Compound & Symmetry & System & Functional & Remark & Result \\
\hline
Cd$_2$Hg$_2$ZnS$_5$(100) & I$\bar{4}$m2 & t$_{film}$ = 6.1 Å & HSE06 hybrid DFT & - & calculated electronic band gap 2.2 eV \\
AgCl (silver chloride) & - & film, in (001) orientation,, ≈8-Å-thick layer & r2SCAN meta-GGA & - & calculated electronic band gap 1.5 eV \\
Ir$_2$Ni$_4$GaSi & P$\bar{4}$m2 & substitutional germanium on the silicon site, site fraction 1/4 & DFT (PBEsol) & - & DOS near E$_F$ (about ±0.4 eV) 1.035 states/eV per atom; spin polarization near E$_F$ -19.57 %; net μ$_{spin}$ per cell 5.964 μB; highest spin moment of any atom 0.470 μB \\
NaZnSeH & R-3m & Au substituting for Zn, 1 in 8 & HSE06 hybrid DFT & - & calculated largest eigenvalue gap in the neighborhood of the Fermi level 2.141 eV; calculated HOMO-LUMO gap 0.000 eV \\
Ca$_2$LaCu & P4mm & substitutional gold on the copper site, site fraction 1/8 & r2SCAN meta-GGA & - & DOS near E$_F$ (about ±0.4 eV) 1.048 states/eV per atom \\
Zr$_3$Nb$_2$CN$_4$ & Cm & - & r²SCAN+SOC & - & DOS near E$_F$ (about ±0.4 eV) 0.343 states/eV per atom \\
B3AlNAs2P & Amm2 & - & r2SCAN meta-GGA & - & atomic volume 13 Å3/atom \\
Y$_3$PdNiCuAl$_3$ & P3 & neutral nickel self-interstitial, supercell size: 27 atoms & DFT (PBEsol) & - & DOS near E$_F$ (about ±0.4 eV) 0.656 states/eV per atom \\
Pd$_4$Al$_7$Co & Immm & short dopant–dopant distance & DFT (PBEsol) & - & DOS near E$_F$ (about ±0.4 eV) 0.544 states/eV per atom; spin polarization near E$_F$ -26.37 %; net μ$_{spin}$ per cell 2.505 μB; highest spin moment of any atom 1.444 μB \\
Hf$_2$NiZnN(100) & P4/nmm & t$_{film}$ = 10.2 Å & HSE06 hybrid DFT & - & DOS near E$_F$ (about ±0.2 eV) 0.388 states/eV per atom \\
Ti2PtAl3 & P63/mmc & - & EAM (force field) & doubtful: it relaxed to a cell whose proportions differ from the given one's by over 8% & modulus of rigidity (Hill average) 21.31 GPa; Young's modulus E in the Hill approximation 59.64 GPa; elastic stiffness coefficient c$_{11}$ 130.0 GPa; elastic stiffness coefficient c$_{12}$ 78.87 GPa; elastic stiffness coefficient c$_{13}$ 85.36 GPa; elastic stiffness coefficient c$_{33}$ 132.4 GPa \\
Sr$_2$RuGa & R3m & - & DFT (PBEsol) & - & DOS near E$_F$ (about ±0.4 eV) 0.701 states/eV per atom; modulus of rigidity (Hill average) 9.85 GPa; Young's modulus E in the Hill approximation 26.33 GPa; elastic stiffness coefficient c$_{11}$ 76.25 GPa; elastic stiffness coefficient c$_{12}$ 42.85 GPa; elastic stiffness coefficient c$_{13}$ 9.17 GPa \\
TaAlB(100) & Cmcm & t$_{film}$ = 8.2 Å & r2SCAN meta-GGA & - & surface energy per unit area 3.1 J m⁻² \\
MgSc$_4$AgZn$_2$(11$\bar{2}$0) & R$\bar{3}$m & t$_{film}$ = 11.9 Å & HSE06 hybrid DFT & - & calculated electronic band gap 0.0 eV \\
In$_2$Se$_5$(100) & I4/m & t$_{film}$ = 10.9 Å & HSE06 hybrid DFT & - & calculated electronic band gap 2.2 eV \\
Zr$_3$Nb$_5$C$_4$N$_4$ & P1 & neutral zirconium vacancy (next to 4 C and 2 N), supercell size: 32 atoms & HSE06 hybrid DFT & - & DOS near E$_F$ (about ±0.4 eV) 0.264 states/eV per atom \\